First-principles data

DFT-r2SCAN gives Pb3ZrNb2O9 in No. 65 a DOS within ~0.4 eV of EF of 0.314 states/eV per atom. DFT-PBEsol gives Ba2CuWO6 in P4/mmm (P4/mmm order with 33% unlike pairs) (remark: doubtful) a DOS within ~0.4 eV of EF of 0.141 states/eV per atom and an energy relative to the Fm-3m ordering of 32.11 meV atom⁻¹. optB86b-vdW gives Pd2HgSe3 in P-3m1 a DOS within ~0.4 eV of EF of 0.242 states/eV per atom. PW91 gives HfMoCN in No. 174 a DOS within ~0.4 eV of EF of 0.318 states/eV per atom. revPBE+D3(BJ) gives Ga2B4N5As in P3m1 a DOS within ~0.4 eV of EF of 0.183 states/eV per atom. DFT (LDA) predicts that SnGeTe4 in No. 36 has a DOS within ~0.4 eV of EF of 0.486 states/eV per atom. DFT-PBEsol gives Sc5Al2P7 in No. 12 (+2% biaxial strain in the (010) plane, other dimensions held) a DOS within ~0.4 eV of EF of 0.173 states/eV per atom, an energy relative to the unstrained structure of 10.59 meV atom⁻¹ and an avg. in-plane stress (+ = tension) of 4.670 GPa. r2SCAN+rVV10 predicts that Os2B3C in No. 31 has a DOS within ~0.4 eV of EF of 0.352 states/eV per atom. GFN1-xTB (tight binding) gives GeSi11C2 in No. 160 (+2.4% biaxial strain in the (0001) plane) a DOS within ~0.4 eV of EF of 0.110 states/eV per atom. BLYP gives Hf3CN2 in No. 11 (-1% biaxial strain in the (001) plane) a DOS within ~0.4 eV of EF of 0.256 states/eV per atom. DFT-PBEsol gives alpha-Ta5Si3 in No. 140 (+0.8% biaxial strain in the (001) plane) a DOS within ~0.4 eV of EF of 0.379 states/eV per atom, an energy relative to the unstrained structure of 2.675 meV atom⁻¹ and an avg. in-plane stress (+ = tension) of 3.422 GPa. DFT-PBE gives InAl5N3P3 in P3m1 a DOS within ~0.4 eV of EF of 0.077 states/eV per atom. r2SCAN+SOC predicts that Ti4C3Si MAX phase (remark: doubtful) has a DOS within ~0.4 eV of EF of 0.244 states/eV per atom. DFT-r2SCAN predicts that Mo2S2SeTe in No. 156 has a DOS within ~0.4 eV of EF of 0.068 states/eV per atom. DFT-PBE gives Fe4AsP in No. 99 a DOS within ~0.4 eV of EF of 1.008 states/eV per atom and a largest on-site spin moment of 2.174 Bohr magnetons. PW91 gives RuNi3Si8 in No. 123 a DOS within ~0.4 eV of EF of 0.254 states/eV per atom. DFT-PBE predicts that Ta3Nb3CN5 in No. 8 (-0.8% biaxial strain in the (001) plane) has a DOS within ~0.4 eV of EF of 0.266 states/eV per atom. rVV10 predicts that Cu2NiSe3 in No. 187 (at 3 GPa) has a DOS within ~0.4 eV of EF of 0.645 states/eV per atom, a spin polarisation in the vicinity of the Fermi level of -11.86 % and a largest on-site spin moment of 0.338 Bohr magnetons. DFT-PBEsol gives TiTaAl2 in C2/m a DOS within ~0.4 eV of EF of 0.633 states/eV per atom. DFT-PBEsol predicts that W2Ti2C3Si in No. 164 (+3.6% shear strain between [11-20] and [1-100]) has a DOS within ~0.4 eV of EF of 0.401 states/eV per atom, an energy relative to the unstrained structure of 6.013 meV atom⁻¹ and a shearing stress of 4.796 GPa. DFT (LDA) gives Ta2Nb3TiC6 in No. 6 a DOS within ~0.4 eV of EF of 0.342 states/eV per atom. PBE+D3(BJ) predicts that NbSn3Se8 in No. 187 (-2.4% uniaxial strain along [11-20]) has a DOS within ~0.4 eV of EF of 0.507 states/eV per atom, an energy relative to the unstrained structure of 3.976 meV atom⁻¹ and a σ (uniaxial, tension positive) of -2.278 GPa. DFT-PBE gives TiWAlC in No. 186 a DOS within ~0.4 eV of EF of 0.398 states/eV per atom. GFN1-xTB (tight binding) gives W3NbS7Se in P3m1 (-1% biaxial strain in the (0001) plane) a DOS within ~0.4 eV of EF of 0.249 states/eV per atom, an energy relative to the unstrained structure of 2.163 meV atom⁻¹ and an avg. in-plane stress (+ = tension) of -2.182 GPa.